{"formula": "ScLa4", "case": "(110)-cut slab, about 8 Å thick ({100} on the underlying cubic axes)", "xc": "rev-vdW-DF2", "average DOS within approximately ±0.2 eV of the Fermi level [states/eV per atom]": 1.828}
{"formula": "InCu2Ag2", "sg": "R-3m, #166", "xc": "DFT (LDA)", "average DOS within approximately ±0.2 eV of the Fermi level [states/eV per atom]": 0.280}
{"formula": "Hf2TiNi2", "sg": "Immm", "case": "(001) surface, 8.4 Å film", "xc": "vdW-DF3-opt2", "average DOS within approximately ±0.2 eV of the Fermi level [states/eV per atom]": 1.396}
{"formula": "NiCo2Fe3", "sg": "P4mm, #99", "xc": "HISS", "average DOS within approximately ±0.2 eV of the Fermi level [states/eV per atom]": 0.363, "spin polarization near the Fermi level [%]": -50.75, "largest on-site spin moment [μB]": 3.134}
{"formula": "SrRhZnIn", "sg": "R3m", "xc": "hybrid DFT (HSE06)", "average DOS within approximately ±0.2 eV of the Fermi level [states/eV per atom]": 0.560, "mean magnitude of the group velocity on the Fermi surface [10⁵ m/s]": 4.314}
{"formula": "(010) AlCu4WTi2 surface", "sg": "P21/m, #11", "case": "8.4 Å film", "xc": "DFT (r2SCAN)", "average DOS within approximately ±0.2 eV of the Fermi level [states/eV per atom]": 0.621}
{"formula": "(100) Pd4Sr2P3 surface", "sg": "I-4m2, #119", "case": "4.2 Å film", "xc": "r²SCAN+rVV10", "average DOS within approximately ±0.2 eV of the Fermi level [states/eV per atom]": 0.475}
{"formula": "Ni2AsSe2", "sg": "P63/mmc, #194", "xc": "SCAN+rVV10", "average DOS within approximately ±0.2 eV of the Fermi level [states/eV per atom]": 0.453}
{"formula": "(100) Pt8Ti surface", "sg": "I4/mmm, #139", "case": "8.3 Å film", "xc": "hybrid DFT (HSE06)", "average DOS within approximately ±0.2 eV of the Fermi level [states/eV per atom]": 0.766}
{"formula": "(010) Al6CuCo5 surface", "sg": "Cmmm, #65", "case": "12.1 Å film", "xc": "vdW-DF2", "average DOS within approximately ±0.2 eV of the Fermi level [states/eV per atom]": 0.540, "largest on-site spin moment [μB]": 0.003}
{"formula": "(10-10) BiInO2 surface", "sg": "P63/mmc, #194", "case": "5.8 Å film", "xc": "HISS", "remark": "doubtful", "average DOS within approximately ±0.2 eV of the Fermi level [states/eV per atom]": 0.159}
{"formula": "(010) MoNb5 surface", "sg": "Cmmm, #65", "case": "6.8 Å film", "xc": "DFT (r2SCAN)", "average DOS within approximately ±0.2 eV of the Fermi level [states/eV per atom]": 1.087}
{"formula": "(110) Ag5Ti2 surface", "sg": "I4/mmm, #139", "case": "6.1 Å film", "xc": "r²SCAN+rVV10", "average DOS within approximately ±0.2 eV of the Fermi level [states/eV per atom]": 0.891}
{"formula": "AgCo3Ir2", "sg": "P3m1, #156", "xc": "hybrid DFT (HSE06)", "average DOS within approximately ±0.2 eV of the Fermi level [states/eV per atom]": 0.389, "spin polarization near the Fermi level [%]": -8.06, "largest on-site spin moment [μB]": 2.243}
{"formula": "YScAs", "sg": "P4/nmm", "case": "(100) surface, 4.1 Å film", "xc": "MS-PBEl", "average DOS within approximately ±0.2 eV of the Fermi level [states/eV per atom]": 1.265}
{"formula": "(110) GaNi2Sc3 surface", "sg": "P4/mmm, #123", "case": "4.5 Å film", "xc": "DFT (r2SCAN)", "remark": "doubtful", "average DOS within approximately ±0.2 eV of the Fermi level [states/eV per atom]": 0.846}
{"formula": "(11-20) Sn3P4 surface", "sg": "R-3m, #166", "case": "4.1 Å film", "xc": "AM05", "remark": "doubtful", "average DOS within approximately ±0.2 eV of the Fermi level [states/eV per atom]": 0.404}
{"formula": "(110) Zn3Au2Y3 surface", "sg": "Cmcm, #63", "case": "8.1 Å film", "xc": "TASK", "average DOS within approximately ±0.2 eV of the Fermi level [states/eV per atom]": 0.668}
{"formula": "WCrN2", "sg": "R3m, #160", "xc": "BEEF-vdW", "remark": "not the ground state", "average DOS within approximately ±0.2 eV of the Fermi level [states/eV per atom]": 0.533, "mean magnitude of the group velocity on the Fermi surface [10⁵ m/s]": 3.038, "spin polarization near the Fermi level [%]": -23.70, "largest on-site spin moment [μB]": 2.379}
{"formula": "(010) Sn2AuPdLa surface", "sg": "P21/m, #11", "case": "4.6 Å film", "xc": "DFT (r2SCAN)", "average DOS within approximately ±0.2 eV of the Fermi level [states/eV per atom]": 0.751}
{"formula": "Co3Pt5", "sg": "P4/mmm", "xc": "r²SCAN+SOC", "average DOS within approximately ±0.2 eV of the Fermi level [states/eV per atom]": 0.783, "largest on-site spin moment [μB]": 2.168, "largest absolute orbital contribution to an atom's magnetic moment [μB]": 0.083}
{"formula": "SrMgPtGa2", "sg": "Imm2", "case": "(100) surface, 4.4 Å film", "xc": "HSE03", "remark": "doubtful", "average DOS within approximately ±0.2 eV of the Fermi level [states/eV per atom]": 0.535}
{"formula": "SnRh2Ba", "sg": "P63/mmc, #194", "xc": "vdW-DF3-opt2", "average DOS within approximately ±0.2 eV of the Fermi level [states/eV per atom]": 0.686}
{"formula": "(11-20) WNb3C4 surface", "sg": "R-3m, #166", "case": "7.8 Å film", "xc": "hybrid DFT (HSE06)", "average DOS within approximately ±0.2 eV of the Fermi level [states/eV per atom]": 0.354}